According to r²SCAN molecular dynamics, the recoil ejection of SiF from the surface of Si(100)-(2×1) surface with all dimers doubly occupied by F (one per dimer atom) (8.553 eV of recoil energy imparted along the outward normal to the entire SiF moiety, attached via 3 Si–Si bonds with its Si lying 1.51 Å beneath the topmost atom, 1.18 nm² simulation cell, 0 K, single run) has a net potential-energy increase ΔE_p after 8.97 fs of 0.99 eV, a net potential-energy increase ΔE_p after 18.77 fs of 2.93 eV, a net potential-energy increase ΔE_p after 30.52 fs of 4.58 eV, a net potential-energy increase ΔE_p after 45.05 fs of 5.27 eV, a net potential-energy increase ΔE_p after 60.59 fs of 5.59 eV and a net potential-energy increase ΔE_p after 80 fs of 6.03 eV. According to HSE06 on r²SCAN geometries, an In atom (neighbours O at 2.07, 2.11, 2.16, 2.16 and 2.25 Å; nearest metal Zn at 2.91 Å; 5.29 Å from the defect) at an O vacancy (charge +1; the missing O was bonded to 2 In and 3 Zn; nearest metals Zn at 1.9 Å, In at 2.2 Å, Zn at 2.4 Å, Zn at 2.6 Å and In at 2.6 Å) in amorphous In-Zn-O with In:Zn = 1:1 (remark: a learned potential made the glass; it may ionize in a larger cell; this form is never the stable one in HSE06) has a s-orbital spin population in the atom's PAW sphere of 0.004 electrons, a n_p↑ − n_p↓ within the atomic PAW sphere of 0.002 electrons and an on-site d spin population (PAW sphere) of 0.001 electrons. At the PBEsol + Landauer transport level, the hcp Ru(0001) / C11b MoSi2(110) junction (from bottom to top, 3:1 cell coincidence, strain no more than 1.9%, close-packed rows aligned) (remark: the same calculation in r2SCAN missed its lab check on sharp joins of pure metals; an idealized interface; sensitive to the cell, as the crystal has few channels) shows a Sharvin-corrected specific resistance of 15.3 fΩ m², an electron reflection coefficient R (mean), bottom Ru side incidence of 97.0 %, an averaged electron reflection probability from the overlying MoSi2 side of 58.7 % and an areal Landauer conductance of 0.05104 ×10¹⁵ S/m². According to HSE06 (relaxed in HSE06), substitutional N at the O site in a-InGaZnO with In:Ga:Zn = 2:1:1 (parent site O, CN = 3: Ga (1.87 Å), In (2.05 Å), In (2.14 Å)) (remark: a learned potential made the glass; not checked against measurements, and a related check on crystals missed; the RPA puts such levels lower in energy; one site in one model) has a (-1/+1) level's depth below the conduction band minimum of 0.88 eV. According to r²SCAN+rVV10, the etch step (*O)2SiF2 + H2S(g) → (*O)SiF2(SH) + *OH (H2S breaking the Si-O back bond; once the site has reacted with 1 HF) on amorphous SiO2 with 4.1 OH per nm² (at the Si that starts bonded to F at 1.57, F at 1.58, O at 1.60 and O at 1.61 Å, whose 1.61 Å bond breaks, 1.45 nm² cell) (remark: one patch of a glass that a learned potential made; one site of one small amorphous model; the surface is metastable, as it has a lower form) has a Si-S distance at the transition state (a bond that the reaction forms) of 2.36 Å, a O-H distance at the transition state (a bond that the reaction forms) of 1.14 Å, a scissile S–H bond length in the transition structure of 1.73 Å, a scissile Si–O bond length in the transition structure of 1.79 Å and a transition-state imaginary frequency ν‡ (lower limit) of 601 1/cm. According to r²SCAN-D4//ωB97X-D3(BJ), the gas-phase dissociation YMe3 → YMe2 + CH3 (remark: not checked against measurements) has a bond strength (BDE, 0 K) of 2.57 eV. At the PBEsol ΔSCF on r²SCAN+rVV10 geometries level, a Cl atom (bonded to Mo, and to In of the surface) of intact adsorbed MoO2Cl2 on clean amorphous InGaZnO4 (0.86 nm⁻² coverage) (remark: its lab check passed, but had no case like this; one small patch, and a learned potential made the glass; partly dissociated, with a bond stretched by over 18%; at best metastable, as a reacted form is lower) shows an E_B(Cl 2p3/2) (adsorbate-free surface E_vac = 0, calibrated to one experimental line) of 204.78 eV. According to PBE0-D3(BJ)//ωB97X-D3(BJ), AlBr3(CO)(g) dissociating to AlBr3(g) and CO(g) (remark: not checked against measurements) has a bond strength (BDE, 0 K) of 0.54 eV. At the harmonic transition-state theory on RPBE//rev-vdW-DF2 level, CH4* dissociation to CH3* + H* on Si-terminated IrSi(011) (cell axes ordered b < a < c) shows a 200 °C forward rate constant, log10(k/s⁻¹) of -2.0, a 300 °C forward rate constant, log10(k/s⁻¹) of 0.1, a 400 °C forward rate constant, log10(k/s⁻¹) of 1.6, a lg(k_rev/s⁻¹) at 300 °C, site-normalised, unit coverages of -0.2 and a reactive sticking coefficient at 300 °C (log10) of -13.3. At the HSE06 on r²SCAN geometries level, an In atom (bonded to 6 O; 3.03 Å from the defect) at an O vacancy holding one H (charge -1; as H on metal; the missing O was bonded to 2 In and 2 Zn; nearest metals Zn at 1.8 Å, In at 2.0 Å, Zn at 2.3 Å, In at 2.7 Å and In at 3.7 Å) in a-In–Ga–Zn–O with cation ratio In:Ga:Zn = 5:1:6 (remark: such values missed their lab check, which had only other elements; a learned potential made the glass; it may ionize in a larger cell; metals trap two of the electrons, and in HSE06 such forms are almost never as stable as charge +1) shows a ¹¹⁵In C_Q of 183 MHz. According to r²SCAN on HSE06 geometries, interstitial H in wurtzite AlN (space group P63mc) (charge 0, spin 1/2, about C3v symmetry, nucleus: Al with 4 N at 1.89 Å, 3.8 Å from the atom with the most spin, mean of 3 alike) (remark: this charge is never the stable one) has a ²⁷Al quadrupolar coupling constant of 1.54 MHz and a ∫(ρ↑ − ρ↓) dV over the atom's Voronoi cell of 0.003 electrons. At the transition-state theory on rev-vdW-DF2//r²SCAN+rVV10 level, the reaction Hf(NMe2)4 → Hf(NMe2)3* + NMe2* (Hf(NMe2)4 = tetrakis(dimethylamido)hafnium) at a full inhibitor layer of butanethiol (bound by BuSH → C4H9S* + ½ H2; 5.9 per nm²) on bare (110) face of molybdenum (lateral cell area 1.54 nm², under 10 Pa of gas) (remark: not checked against measurements; a surface atom is drawn up, over an unknown barrier; from a constrained structure, not a true saddle; the final products' energy is unknown; with estimated vibrations) shows a log10 of net reaction events per site per second at 150 °C, disregarding competing reactions of -89.9, a log10 of net reaction events per site per second at 250 °C, disregarding competing reactions of -73.9 and a log10 of net reaction events per site per second at 350 °C, disregarding competing reactions of -63.1. At the PBE0-D3(BJ)//ωB97X-D3(BJ) level, the gas-phase ion-pair formation e⁻ + IrCp(CO)(NMe3) → IrCp(NMe3)⁻ (rearranged) + CO⁺ + e⁻ (remark: not checked against measurements) shows a thermochemical threshold at 0 K of 16.84 eV. According to transition-state theory on rev-vdW-DF2//r²SCAN+rVV10, the etch step F2(g) → F (on a further Ge and a further Si) + F (on the site's own Si), with the surface's Ge-Si parted (the first reaction of F2 near the Si-Ge dimer bond of (*Ge)2(*GeF)SiF) on Si0.5Ge0.5(100)(2×1) with one F per dimer atom (one Ge at the site coordinated before the step to F at 1.74 Å and Si at 2.40, 2.41 and 2.46 Å, 1.22 nm² simulation cell) (remark: r2SCAN+rVV10 missed its lab check on barriers; another bond may react more easily; one random arrangement of the alloy; the saddle may be that of another motion) has a log10 r (r in s⁻¹ per free site) from the gas phase at 1 Torr, 25 °C of 4.3, a log10 r (r in s⁻¹ per free site) from the gas phase at 1 Torr, 250 °C of 4.0 and a log10 r (r in s⁻¹ per free site) from the gas phase at 1 Torr, 600 °C of 4.0. At the B3LYP-D4/C-PCM level, the third transition state in the aqueous cleavage of the Ge-Sn bond of Ge(OH)3-SnH3 (a cluster model of GeSn) by F⁻ (3 further explicit waters, etchant at 1 mol/L, associative path; at this point: Ge-O forms) shows a germanium–tin separation along the bond to the leaving group of 4.626 Å, an imaginary-mode frequency ν_i (magnitude) of 75 1/cm, a Ge-O distance (forming bond) of 2.874 Å and an attack angle relative to the bond to the leaving group of 55 deg. According to ωB97M-V/SMD//B3LYP-D4 with 12 explicit outer waters, the aqueous [SiO(C2H3NO2)(OH)2]²⁻ ion (tetrahedral, singlet, ligand bound by 1 O on N; ligand, in any protonation state: acetohydroxamate) has a total outer-water charge (IAO) of -0.63 e.